Calculations on a thin film exposing the (11-20) face of KZnP (about 8 Å thick, with Rb for the outermost K) with N12-SX yield an electron affinity of 1.60 eV. Calculations on As-site P in La4GeAs2 in I-42d (1 in 8) with DFT-PBEsol yield a density of states within about 0.4 eV of the Fermi level of 0.778 states/eV per atom. Calculations on Sb-site S in In7As5Sb2 in C2/m (1 in 4) with rev-vdW-DF2 yield a density of states within about 0.4 eV of the Fermi level of 0.457 states/eV per atom. With B1WC, we obtain for Cs2BaCd2S4 in C2/m a theoretical band gap of 2.82 eV. Calculations on Fe3Pt in P63/mmc with DFT-r2SCAN (remark: without LO-TO splitting) yield a top optical phonon of 284 cm-1. Calculations on the (11-20) surface of Cr2InCl6 in P-31m (9.3 Å film) with SevenNet-0 (machine-learned potential) yield a surface energy of 0.18 J/m2. With rev-vdW-DF2, we obtain for a neutral vacancy on the Al sublattice (next to 10 Al and 2 Cr) in CrAl7 in Fm-3m (32-atom cell) (remark: doubtful) a net spin moment of the cell of 11.9 μB. Calculations on a neutral Se vacancy (site 4 of 5) in Cd5ZnSe5Te in Pmm2 (24-atom cell, from the pure elements) with rSCAN (remark: doubtful: it includes the strain energy of another functional's geometry) yield a defect formation energy of 2.97 eV. With DFT-PBEsol, we obtain for the (101) facet of manganese aluminum (MnAl) in I41/amd (6.6 Å film) a density of states within about 0.2 eV of the Fermi level of 0.852 states/eV per atom, a spin polarisation near the Fermi level of -25.95 % and a largest spin moment on one atom of 3.412 μB. With WC, we obtain for the neutral H interstitial in Zr6CI12 in R-3 (38-atom cell, from the pure elements) (remark: doubtful: it includes the strain energy of another functional's geometry) a defect formation energy of 0.04 eV. Calculations on the (110) facet of nickel (Ni) (7.3 Å film) with DFT (LDA) yield a density of states within about 0.2 eV of the Fermi level of 1.865 states/eV per atom, a spin polarisation near the Fermi level of -82.79 % and a largest spin moment on one atom of 0.749 μB. With BEEF-vdW, we obtain for Sn-site As in Pd7Sn in Fm-3m (1 in 4) a substitution energy of 1.05 eV.